Computed values

* GeBiSe3 (space group P-31m, #162): r2SCAN+D3(BJ) mean electron effective mass 0.15 electron masses
* CsRbCa2Bi2 (space group P4mm, #99): DFT (LDA) mean electron effective mass 0.15 electron masses
* CaPbTi2O6 (space group Pmm2, #25): DFT-PBEsol (remark: doubtful) mean electron effective mass 0.85 electron masses
* Li3ClIBr (space group Cc, #9): r2SCAN+SOC mean electron effective mass 0.42 electron masses
* Sr2SnSe3 (space group P-3m1, #164): DFT-PBEsol mean electron effective mass 0.23 electron masses
* La4Si3GeO14 (space group Pm, #6): DFT (r2SCAN) mean electron effective mass 0.64 electron masses
* SrFe2S4 (space group I4/m, #87): DFT (r2SCAN) (remark: doubtful) mean electron effective mass 2.29 electron masses
* Al3As2P (space group P3m1): DFT (LDA) mean electron effective mass 0.31 electron masses
* CsAlTe2 (space group C2/c, #15): DFT (LDA) mean electron effective mass 0.74 electron masses
* Mg4Sn3GeP8 (space group P1, #1): DFT-PBEsol (remark: doubtful) mean electron effective mass 0.89 electron masses
* Cs2NaLiTeSe (space group I212121, #24): DFT (r2SCAN) mean electron effective mass 0.27 electron masses
* ScSbO4 (space group P21/c, #14): r2SCAN+D3(BJ) mean electron effective mass 0.48 electron masses
* BeLi2Br4 (space group I-42m): hybrid DFT (HSE06) mean electron effective mass 0.38 electron masses
* Zr4Fe2Pt2Bi3Sb (space group C2): DFT-PBEsol (remark: doubtful) mean electron effective mass 2.01 electron masses
* Sc5GaN6 (space group P2/m, #10): hybrid DFT (HSE06) mean electron effective mass 0.29 electron masses
* YGaN2 (space group I-42d, #122): DFT (r2SCAN) (remark: doubtful) mean electron effective mass 0.62 electron masses
* Cs2CaSe2 (space group Ibam): DFT (r2SCAN) mean electron effective mass 0.33 electron masses
* CaZnAsF (space group P4/nmm, #129): r2SCAN+rVV10 mean electron effective mass 0.24 electron masses
* Sr3Se2Te (space group P-3m1, #164): TM mean electron effective mass 0.37 electron masses
* K3RbCl4F4 (space group Amm2, #38): r2SCAN+rVV10 mean electron effective mass 1.62 electron masses
* K2CdSnS3Se (space group Cm, #8): DFT (r2SCAN) mean electron effective mass 0.29 electron masses
* Rb4TeSeS4 (space group Cm, #8): optB88-vdW mean electron effective mass 0.61 electron masses
* Sc4Al3N7 (space group R3m, #160): BEEF-vdW mean electron effective mass 0.39 electron masses
* MgAg2SiS4 (space group I-4, #82): DFT-PBEsol mean electron effective mass 0.22 electron masses
* In2Al2P3Sb (space group Pmm2, #25): EV93 mean electron effective mass 0.17 electron masses
* Zn2Pb3S3Se2 (space group R-3m, #166): HISS mean electron effective mass 0.22 electron masses
* MgCdSn2Sb4 (space group I-4, #82): hybrid DFT (HSE06) mean electron effective mass 0.04 electron masses
* BaBiAsB2O7 (space group R3, #146): DFT-PBEsol mean electron effective mass 0.70 electron masses
* InPS3 (space group C2/m, #12): TASK mean electron effective mass 0.47 electron masses
* K3HCl2 (space group P-3m1): DFT-PBEsol mean electron effective mass 0.47 electron masses
* MgCdZnSe3 (space group Cm): DFT (r2SCAN) mean electron effective mass 0.15 electron masses
* Fr2KYBr6 (space group Fm-3m, #225): LDA+SOC mean electron effective mass 0.30 electron masses